Computed values

DFT-HSE06 run on baddeleyite-type HfO₂, Al–Cu defect pair (Al(Hf)–Cuᵢ), charge +3, spin 1/2, about C1 symmetry, nucleus: Hf with 7 O at 2.01 to 2.31 Å, 2.14 Å from the atom with the most spin (remark: the isotropic part lacks core polarization) finished: isotropic hyperfine coupling constant of ¹⁷⁷Hf = -20.2 MHz, ¹⁷⁷Hf anisotropic hyperfine parameter b (A∥ = a + 2b) = -0.75 MHz